* As1 In6 P5 [C222]: PET-MAD-S 1.6 (machine-learned potential) (remark: without LO-TO splitting) highest phonon wavenumber at q = 0 (without LO–TO splitting) 324 1/cm
* Ge2 Rh1 [Fm-3m], on the lattice of RhSn2: r2SCAN (remark: without LO-TO splitting) highest phonon wavenumber at q = 0 (without LO–TO splitting) 69 1/cm